hybrid DFT (HSE06) run on AlZrZn₂ [#123] finished: computed E_gap = 0.00 eV
hybrid DFT (HSE06) run on NbNi₄ [#87] (remark: without LO-TO splitting) finished: highest-frequency Γ mode without LO–TO splitting = 241 cm^-1
DFT-LDA run on w-boron nitride, +1.12% shear, axes [1-100] and [11-20] finished: total energy per atom referenced to zero strain = 0.951 meV/atom, shear stress = 4.718 GPa
PBEsol+D3 run on InAl2As2Sb [Pm] finished: computed direct band gap = 0.292 eV
HISS run on RhAuCu₄ [#216] finished: V/N = 13.0 Å^3/atom
DFT-LDA run on IrB₂ (iridium diboride) [#59] finished: formation energy per atom = -0.16 eV/atom
TASK run on IrInS [Pmn21] finished: computed direct band gap = 0.988 eV
DFT (PBEsol) run on CsAu₃S₂ [#164] finished: computed direct band gap = 1.944 eV
hybrid DFT (HSE06) run on In₅AlP₄As₂ [#156], +1.6% (0001) biaxial strain finished: lowest optical phonon frequency at Γ (imaginary shown as negative) = 34.41 cm^-1
hybrid DFT (HSE06) run on TiP-type zirconium monoarsenide, +1.8% shear, axes [11-20] and [0001] finished: DOS within ~0.2 eV of EF = 0.255 states/eV per atom
DFT (PBEsol) run on MgCu₂GeTeSe₃ [#8] finished: formation energy per atom = -0.40 eV/atom
DFT (PBEsol) run on Pb₇STe₆ [#166] finished: hole effective mass (harmonic mean over directions) = 0.111 m_e, shear modulus (VRH average) = 27.44 GPa, E_VRH = 68.80 GPa, c11 = 81.79 GPa, c12 = 22.27 GPa
AM05 run on Ta₃Mn [#65], constrained to the W₃Mn lattice finished: computed E_gap = 0.00 eV
DFT (r2SCAN) run on Ti₂Mo₂C₃ [#12], constrained to the Ti₂Cr₂C₃ lattice finished: mean nearest-neighbor separation = 1.952 Å, avg. NN distance at the Mo site (4 neighbors) = 2.037 Å
HISS run on Nd₂PtCu [#38] finished: DOS within ~0.2 eV of EF = 0.637 states/eV per atom, spin polarization P close to the Fermi level = 8.76 %, maximum local spin moment = 3.142 Bohr magnetons
rVV10 run on Hf₃ZrTi₂N₆ [#187] finished: DOS within ~0.4 eV of EF = 0.312 states/eV per atom